When a (110)-oriented Zr$_2$RuZn surface (P4/mmm) (11.5 Å thin film) is calculated with HISS, the work function is 4.3 eV.
We ran HSE06 on Pb substituting for Sn in MgSnBi2 (I-42d) (25% Pb) (remark: doubtful: the k-points may have missed a band edge, or a crossing of bands) and found that its calculated gap between filled and empty levels is 0.156 eV.
We ran HSE06+BSE on a (001)-oriented HgP$_2$ surface (P4$_3$2$_1$2) (4.9 Å thin film) and found that its binding energy of the lowest direct exciton is 0.710 eV and its energy of the lowest bright exciton is 1.423 eV.
We ran r2SCAN on Ti$_2$Ta$_2$Co$_4$Al$_5$Ni$_3$ (Cm) (remark: doubtful: it includes the strain energy of another functional's geometry) and found that its energy of mixing from TiTaCo2Al4 and TiTaCo2Ni4 in the Pmm2 structure is 105.3 meV/atom.
We ran SevenNet-0 (machine-learned potential) on a neutral Ta-on-Fe antisite in Ta2FeB2 (P4/mbm) (30-atom cell, from the pure elements) and found that its formation energy is 1.0 eV.
When a (10-10)-oriented MnNiSn surface (P6$_3$/mmc) (11.2 Å thin film) is calculated with PBEsol, the work function is 4.7 eV.
When the point defect $\mathrm{v_{N}}^{×}$ (next to 5 Ti and 1 V) in ZrTi$_4$VN$_6$ (P1) (36-atom cell, chemical potentials of the pure elements) is calculated with HSE06 (remark: doubtful: it includes the strain energy of another functional's geometry), the formation energy is 2.5 eV.
When an atomically thin sheet of Hf$_2$Zr$_2$S$_5$Te$_3$ is calculated with r2SCAN+rVV10, the work function is 5.2 eV.
When the point defect $\mathrm{Hg_{Al}}$ in Ti$_2$AgAl$_3$ (R-3m) (substituted fraction x = 1/12) is calculated with rMS-RPBEl, the density of states within about 0.4 eV of the Fermi level is 0.566 states/eV per atom, the spin polarisation near the Fermi level is -27.53 %, the net spin moment of the cell is 7.933 μB and the largest spin moment on one atom is 0.859 μB.
When a (010)-oriented Mg$_2$Zn$_3$SSe$_4$ surface (Imm2) (8.1 Å thin film) is calculated with LDA (remark: doubtful: it includes the strain energy of another functional's geometry), the surface energy is 0.6 J/m².
We ran LDA on a (110) thin film of NbRh$_2$Al (around 8 Å in thickness) and found that its density of states within about 0.2 eV of the Fermi level is 0.836 states/eV per atom.
When Mo3S5Te (Cm) is calculated with r2SCAN-L (remark: doubtful: it includes the strain energy of another functional's geometry), the formation energy is -0.8 eV per atom.
When Fe$_4$Co$_4$Ni$_5$ (I4/m) is calculated with MEAM (force field), the shear modulus (Hill average) is 77.74 GPa, the Young's modulus (Hill average) is 205.4 GPa, the elastic constant C11 is 273.5 GPa, the elastic constant C12 is 150.9 GPa, the elastic constant C13 is 153.0 GPa and the elastic constant C33 is 262.9 GPa.
We ran PBEsol on a (10-10)-oriented Hf$_6$PtP$_2$ surface (P-62m) (6.3 Å thin film) and found that its surface energy is 1.9 J/m².
We ran MACE-MPA-0 (machine-learned potential) on a neutral Pb vacancy (site 1 of 4) in Pb4S3Te (Pm) (32-atom cell, from the pure elements) (remark: doubtful: it includes the strain energy of another functional's geometry) and found that its formation energy is 1.1 eV.
When NiPtAl (Pnma) is calculated with HSE06, the bulk modulus is 199 GPa.